DFT results

Task: estimate the ωB97M-V//ωB97X-D3(BJ) result for the gas-phase dissociation SiH3(StBu)⁻ → SiH2(StBu) + H⁻ (remark: not checked against measurements; the ion is at best metastable).
Answer: dissociation energy (T = 0 K) 2.43 eV

Q: What does transition-state theory on HSE06-D3(BJ)//r2SCAN+rVV10 give for the reaction Si-H* + MoCl5 → Si-MoCl4* + HCl (ligand exchange on a hydrogen-ended surface) on Si(100)-(2×1), with one H on each dimer atom (1.18 nm² cell) (remark: not checked against measurements)?
A: The log10 of the reaction rate per free site in s⁻¹ from the gas at 1 Torr and 100 °C is 4.5, the log10 of the reaction rate per free site in s⁻¹ from the gas at 1 Torr and 200 °C is 3.6, the log10 of the reaction rate per free site in s⁻¹ from the gas at 1 Torr and 300 °C is 3.0, the log10 of the reaction rate per free site in s⁻¹ from the gas at 1 Torr and 400 °C is 2.7, the log10 of the rate coefficient in s⁻¹ for crossing the barrier out of the adsorbed state at 100 °C is 4.9 and the log10 of the rate coefficient in s⁻¹ for crossing the barrier out of the adsorbed state at 200 °C is 6.6.

Task: estimate the non-spin-polarized r2SCAN+rVV10//rev-vdW-DF2 result for the reaction CH2N(CH2)CHCH* → CH2NCH2* + C2H2* on δ-Ni2Si(100) (remark: the same calculation in rev-vdW-DF2 missed its lab check; these minima needn't be the lowest).
Answer: forward activation energy from the local minimum immediately preceding the transition state 1.040 eV and reverse activation barrier from the local minimum immediately after the transition state 0.989 eV

Q: What does one-shot HSE06 on r2SCAN+rVV10 orbitals and geometries give for a freestanding ZrO₂ membrane with (001) faces and 12 cation layers, derived from the polar oIII polymorph (Pca2_1) (polar axis c, with 1 × (OH⁻ added on the positive face and H⁺ added on the negative face) per 27 Å² cell) (remark: this method missed its lab check; sensitive to the arrangement of H; the k-mesh can miss a band edge)?
A: The ionisation energy from the bulk band edge (polarisation's positive face) is 7.65 eV and the bulk-based ionization potential (IP) of the negative polar face is 7.28 eV.

Task: estimate the B3LYP-D4/C-PCM result for the first transition state in the aqueous oxidation of the Ge-Si bond of GeH(OH)2-SiH3 (a cluster model of SiGe) by HO2⁻ (3 further explicit waters, etchant at 1 mol/L, multistep oxidation; at this point: Si-O forms).
Answer: Ge–Si distance to the leaving group 2.404 angstrom and imaginary frequency (absolute value) 72 cm⁻¹

Q: What does r2SCAN+rVV10//rev-vdW-DF2 give for CH₃CHC(O)CHC* + O* → CH₃CC(O)CHC* + OH* on Ru(0001) (remark: not checked against measurements)?
A: The ΔE_rxn (species adsorbed separately) is 1.04 eV.

Task: estimate the LAK on r2SCAN geometries result for an O atom (bonded to 1 In and 2 Ga; 3.04 Å from the defect) at interstitial H (charge -1; as a hydroxyl; nearest metals Ga at 2.5 Å, Zn at 2.5 Å, In at 2.7 Å, Zn at 3.0 Å and In at 3.1 Å) in low-density amorphous InGaZnO₄ (5.24 g/cm³) (remark: such values missed their lab check; a learned potential made the glass; it may ionize in a larger cell; metals trap two of the electrons, and in HSE06 such forms are almost never as stable as charge +1; includes a lasting rearrangement of the glass).
Answer: nuclear quadrupole coupling constant C_Q of ¹⁷O 5.09 MHz

Q: What does ωB97M-V/SMD//B3LYP-D4 give for the aqueous cleavage of the B-O bond of B(OH)2-OH by H2O2 (keeping its O-O bond) (3 further explicit waters, etchant at 1 mol/L, associative path) (remark: this method missed its lab check)?
A: The electronic energy of the product complex relative to the isolated reactants is -20.6 kJ/mol.

Q: What does HSE give for a magnesium–phosphorus defect pair (Mg(Si)–P(Si)) in alpha-quartz O₂Si (P3₂21, #154) (charge 0, spin 1/2, about C1 symmetry, nucleus: Mg with 4 O at 1.83 to 1.99 Å, part of the defect, 1.99 Å from the atom with the most spin) (remark: HSE06, which gave the structure, may spread the hole too far; the isotropic part lacks core polarization)?
A: The isotropic hyperfine constant a(²⁵Mg) is 3.34 MHz and the anisotropic ²⁵Mg hyperfine coupling constant b (A∥ = a + 2b) is -0.22 MHz.

Task: estimate the CCSD(T)//ωB97X-D3(BJ) result for the gas-phase reaction HCl + SiH3OSiOSiH3 → SiHCl(OSiH3)2 (second reactant: a molecular model of a twofold Si, which is a silylene; surface modeled: silica) (remark: not checked against measurements).
Answer: activation enthalpy at 298 K relative to the separated reactants on the singlet surface 50.8 kJ/mol

Task: estimate the r²SCAN result for an O atom (bonded to 3 Ga; 3.57 Å from the defect) at interstitial H (charge -1; as a hydroxyl; nearest metals Ga at 2.4 Å, Ga at 2.7 Å, In at 2.7 Å, Ga at 2.9 Å and Ga at 3.6 Å) in a-InGaO (In:Ga = 1:5) (remark: such values missed their lab check; a learned potential made the glass; metals trap two of the electrons, and in HSE06 such forms are almost never as stable as charge +1; includes a lasting rearrangement of the glass).
Answer: nuclear quadrupole coupling constant C_Q of ¹⁷O 4.42 MHz and asymmetry parameter η of the electric field gradient tensor 0.56

Task: estimate the PBE0-D3(BJ) result for gaseous TeCl(NMe2).
Answer: molecular dipole 2.70 D, energy of the highest occupied molecular orbital -6.23 eV, calculated H-L gap 4.30 eV, zero-point vibrational energy (ZPVE) 218.5 kJ/mol, absolute entropy at 298 K (standard state) 365 J/(mol K) and harmonic ν̃ of the most intense IR band 3007 cm⁻¹

Task: estimate the transition-state theory on rev-vdW-DF2//r2SCAN+rVV10 result for tetrakis(dimethylamido)hafnium adsorbed on a full inhibitor layer of butylphosphonic acid (bound by BuPO3H2 → PC4H10O3* + H*; 3.8 per nm²) on bare C54-phase TiSi₂(001) (1.57 nm² cell) (remark: not checked against measurements; the slab has a lower form; with estimated vibrations).
Answer: log10 k_des (k_des in s⁻¹) for desorption of the intact molecule at 150 °C 11.7

Task: estimate the r²SCAN result for an O atom (bonded to 3 Ga; 2.73 Å from the defect) at interstitial H (charge -1; as a hydroxyl; nearest metals Ga at 2.4 Å, Ga at 2.7 Å, Ga at 3.6 Å, Ga at 3.7 Å and Ga at 3.7 Å) in amorphous Ga2O3 (remark: not checked against measurements; a learned potential made the glass; metals trap two of the electrons, and in HSE06 such forms are almost never as stable as charge +1; without the cell's charged background, about 0.2 eV higher per unit of positive charge; with the core hole its sign may differ).
Answer: initial-state O 1s core-level binding energy shift relative to the O average in the defect-free film -0.59 eV and initial-state O 1s core-level binding energy shift relative to the same atom in the defect-free structure -0.48 eV

Q: What does r2SCAN+rVV10 give for one Cd atom on free-standing monolayer h-BN with a single N vacancy (remark: not checked against measurements)?
A: The energy barrier for penetration through the sheet from above, measured from the landing site is 4.67 eV and the out-of-plane diffusion barrier across the sheet from the bottom side, from the landing site is 4.67 eV.

Task: estimate the ωB97M-V//ωB97X-D3(BJ) result for gaseous Co(O)H (name: hydridooxocobalt) (remark: the triplet is spin-contaminated, so the true gap may differ much).
Answer: ΔE(quintet → triplet) excluding zero-point energy 0.42 eV

Task: estimate the rev-vdW-DF2 on r2SCAN+rVV10 geometries result for the reaction Si-O + H2O → Si-OH + H-O of one molecule with one Si-O bond in OSG (SiCOH) with one methyl group per Si atom (modeled as Si₂₂C₂₂O₃₃H₆₆) (at one 1.62 Å bond picked for a low transition state, with the attacked Si bonded to 3 O and 1 C, and the leaving O to 2 Si at an angle of 152° to the bond) (remark: barely checked against measurements; the glass is a bond-switching model; probably about 0.2 eV too low, to judge by coupled cluster on molecules).
Answer: TS energy (relative to the isolated molecule and bare glass) 0.98 eV and E_TS − E(lowest state of the molecule beside the bond) 1.09 eV

Task: estimate the r²SCAN result for an O atom (bonded to 1 In and 2 Ga; 3.37 Å from the defect) at interstitial H (charge +1; as a hydroxyl; nearest metals In at 2.6 Å, In at 2.8 Å, In at 2.9 Å, In at 3.0 Å and Ga at 3.1 Å) in amorphous multicomponent oxide with In, Ga and Zn cations in a mole ratio of 2:2:1 (remark: such values missed their lab check; a learned potential made the glass).
Answer: nuclear quadrupole coupling constant C_Q of ¹⁷O 5.04 MHz and asymmetry parameter η of the electric field gradient tensor 0.43

Task: estimate the B2GP-PLYP-D3(BJ)//ωB97X-D3(BJ) result for the gas-phase ion-pair formation e⁻ + ZrCpBr2 → ZrCpBr⁺ + Br⁻ + e⁻ (remark: not checked against measurements).
Answer: 0 K thermochemical threshold energy 7.64 eV

Q: What does detailed balance with unit sticking on rev-vdW-DF2 give for cyclo[CH2CH2CH2CH2CH2] adsorbed on Al/Rh-terminated RhAl(110) (remark: this method missed its lab check on binding energies)?
A: The log10 k_des (s⁻¹) at 200 °C is 10.2, the log10 k_des (s⁻¹) at 300 °C is 11.2 and the log10 k_des (s⁻¹) at 400 °C is 11.9.

Q: What does r2SCAN-D4/SMD//B3LYP-D4 with 12 explicit outer waters give for coordination of the HO₂⁻ anion to [In(HO₂)₂(H₂O)₄]⁺ in water to yield neutral [In(HO₂)₃(H₂O)₃] and release one H₂O (ligand, in any protonation state: peroxide) (remark: the same calculation in ωB97M-V/SMD missed its lab check; the method's mean absolute error on like measurements is 1.9 log units; a structure keeps a stray imaginary mode)?
A: The common logarithm of the equilibrium binding constant at 25 °C is 3.0.

Task: estimate the r2SCAN on r2SCAN+rVV10 geometries result for a surface Ir atom (bonded to 9 Ir, and to C of the adsorbate; 0.1 Å above the adsorbate-free surface's top heavy atom) beside the adsorbed product of the step InMe3 → InMe2* + Me* on bare (111)-oriented iridium surface (coverage 0.98 per nm²) (remark: the product may have lower forms).
Answer: ground-state QTAIM charge of Ir 0.07 e and Ir Bader charge (core-hole state, incl. hole charge) -0.11 e

Task: estimate the r²SCAN result for an O atom (bonded to 1 In and 3 Zn; 3.74 Å from the defect) at an O vacancy holding two H (charge +2; as one H on metal and a hydroxyl; the missing O was bonded to 2 In and 1 Ga; nearest metals In at 2.1 Å, In at 2.4 Å, Ga at 2.4 Å, Ga at 3.2 Å and Zn at 3.5 Å) in amorphous multicomponent oxide with In, Ga and Zn cations in a mole ratio of 3:1:2 (remark: such values missed their lab check; a learned potential made the glass).
Answer: nuclear quadrupole coupling constant C_Q of ¹⁷O 2.93 MHz and asymmetry parameter η of the electric field gradient tensor 0.36

Task: estimate the r²SCAN result for a Ga atom (bonded to 5 O; 3.95 Å from the defect) at an O vacancy (charge +2; the missing O was bonded to 2 In, 1 Ga and 1 Zn; nearest metals Zn at 1.8 Å, Ga at 2.5 Å, In at 2.6 Å, In at 2.7 Å and Zn at 3.5 Å) in amorphous multicomponent oxide with In, Ga and Zn cations in a mole ratio of 4:2:3 (remark: not checked against measurements; a learned potential made the glass; the structure isn't a minimum in HSE06; without the cell's charged background, about 0.2 eV higher per unit of positive charge; with the core hole its sign may differ).
Answer: initial-state Ga 1s core-level binding energy shift relative to the Ga average in the defect-free film -0.02 eV and initial-state Ga 1s core-level binding energy shift relative to the same atom in the defect-free structure -0.15 eV